PtAgSn6 (space group R-3); GGA-PBEsol; mean density of states in a window of roughly ±0.2 eV centred on E_F 0.447 states/eV per atom
Pb4ZnSe3Te2 (space group R-3m); GGA-PBEsol; enthalpy of formation -0.39 eV atom⁻¹
GeInGaTe4, two-dimensional crystal, using the GeBiGaTe4 cell parameters; GGA-PBEsol; mean density of states in a window of roughly ±0.2 eV centred on E_F 0.292 states/eV per atom
Sn3As4 (space group P-43m), at 2 GPa; MACE-MPA-0 (machine-learned potential); volume per atom 27.9 Å^3/atom
HgAlNO (space group Pmma); r²SCAN; hole eff. mass (directional harmonic avg.) 1.224 m₀
Ti2BN (space group Cmcm), uniaxial [010] strain of +3%, laterally clamped; r2SCAN-L; mean density of states in a window of roughly ±0.2 eV centred on E_F 0.392 states/eV per atom
Zr2Fe2In (space group P4/mbm); r²SCAN; mean density of states in a window of roughly ±0.2 eV centred on E_F 0.652 states/eV per atom; near-E_F spin polarization -0.97 %; largest atomic spin magnetic moment 2.323 Bohr magnetons
Sc4Ag2LiAl (space group R-3m); PET-OMat-S (machine-learned potential) (remark: without LO-TO splitting); highest Γ-point phonon frequency 335 cm⁻¹
CrPt4Cu3 (space group I4/mmm); r²SCAN; magnetic moment per atom 0.39 μB per atom
Kr (space group P63/mmc); HSE06+BSE; binding energy E_b of the lowest-energy direct exciton 2.018 eV; lowest bright exciton energy 6.629 eV; RI at 589 nm (incl. excitons) 1.463 [experimental value: Kr (fcc, Fm-3m): exciton binding energy = 1.53 eV (Wannier series Rydberg from n>1 states; n=1 exciton deviates, exciton series spectra); Kr (solid, Fm-3m): refractive index = 1.346 (at 546.1 nm, solid at the triple point)]
Co2CuAl4 (space group C2/m); GGA-PBEsol; mean density of states in a window of roughly ±0.2 eV centred on E_F 0.713 states/eV per atom; near-E_F spin polarization -22.18 %; Voigt–Reuss–Hill shear modulus 53.21 GPa; Young's modulus E in the Hill approximation 138.7 GPa; largest atomic spin magnetic moment 0.344 Bohr magnetons; Poisson's ratio (Hill) 0.303
V3SnC (space group Cmcm); r²SCAN; mass density 6.918 g/cc; average nearest-neighbour interatomic distance 2.167 Å; a 3.073 Å; lattice parameter b 11.08 Å; c 7.994 Å; average Sn-site bond length (8 nearest neighbors) 2.785 Å
GeHfO3 (space group R3m); vdW-DF-cx (remark: without LO-TO splitting); highest Γ-point phonon frequency 649 cm⁻¹
Ir4AgGa3 (space group P4/mmm); r²SCAN; mass density 15.71 g/cc; average nearest-neighbour interatomic distance 2.624 Å; a 4.286 Å; c 6.248 Å; average Ag-site bond length (8 nearest neighbors) 2.710 Å
Sr2CdZnO2Se2 (space group P3m1); GGA-PBEsol; static dielectric constant ε_0 11.4
BaPdSe3 (space group P63/mmc); GGA-PBEsol (remark: without LO-TO splitting); highest Γ-point phonon frequency 238 cm⁻¹
GdCuSTe (space group R-3m), +1% axial strain in the [0001] direction; GGA-PBEsol; volume per atom 23.1 Å^3/atom
MnFe2Co4Pt2 (space group P3m1), -2% (0001) biaxial strain; HISS (remark: doubtful: the cells may be in different spin or electronic states, so their differences needn't come from the stated change); magnetic moment per atom 2.02 μB per atom
Cd2GeS4 (space group I-42m); r²SCAN; bulk modulus K 35 GPa
Ni2AuZn (space group P4/mmm), at p = 5 GPa; HSE (remark: doubtful: the cell isn't fully relaxed); mean density of states in a window of roughly ±0.2 eV centred on E_F 0.275 states/eV per atom; near-E_F spin polarization -40.19 %; largest atomic spin magnetic moment 0.497 Bohr magnetons
Ga6AlBN4As4 (space group P1), +3% biaxial (001) strain at constant perpendicular cell length; vdW-DF2 (remark: doubtful: this method may have relaxed the cell to another structure than the given one); strain energy 16.03 meV per atom; half-trace of the in-plane stress tensor (compression negative) 4.399 GPa
Mn2FePt2CoAl2 (space group P-4m2); AM05; mean density of states in a window of roughly ±0.2 eV centred on E_F 0.406 states/eV per atom; near-E_F spin polarization 85.98 %; largest atomic spin magnetic moment 3.153 Bohr magnetons
Pb2Sn2MgSe5 (space group R3m); GGA-PBEsol; enthalpy of formation -0.62 eV atom⁻¹
TiGeO4 (space group I-4), using the SiGeO4 cell parameters; HSE (remark: doubtful: two programs disagree under PBEsol); theoretical electronic band gap 6.19 eV
Mg2Gd3Cd (space group Cmmm); GGA-PBEsol; enthalpy of formation -0.18 eV atom⁻¹
ordered SnS1.5Se0.5, two-dimensional crystal; r2SCAN-L; electron affinity χ 5.09 eV
YNi3 (space group R-3m); LDA (remark: doubtful: it includes the strain energy of another functional's geometry); enthalpy of formation -0.41 eV atom⁻¹
KIn3I4 (space group Cmmm); SevenNet-0 (machine-learned potential); bulk modulus K 15 GPa
rock-salt SrO; N12; θ_D from the mean sound velocity 438.6 K [experimental value: Debye temperature = 446 K (rock salt, calorimetric, from very high temperature heat capacity)]
MnPtCoAl (space group F-43m); r²SCAN; mass density 10.54 g/cc; average nearest-neighbour interatomic distance 2.580 Å; a 5.959 Å; average Pt-site bond length (8 nearest neighbors) 2.580 Å
KTaO3 (space group Cmmm); r²SCAN; transverse acoustic velocity v_T in polycrystalline form 3.235 km/s; θ_D from the mean sound velocity 452.6 K [experimental value: KTaO3 (cubic perovskite, Pm-3m): Debye temperature = 594 K (from elastic constants, low-temperature limit)]
Zr3Ga3Al2 (space group Pmmm), +1.5% biaxial (100) strain at constant perpendicular cell length; r2SCAN-L; mean density of states in a window of roughly ±0.2 eV centred on E_F 0.494 states/eV per atom; strain energy 4.363 meV per atom; half-trace of the in-plane stress tensor (compression negative) 3.178 GPa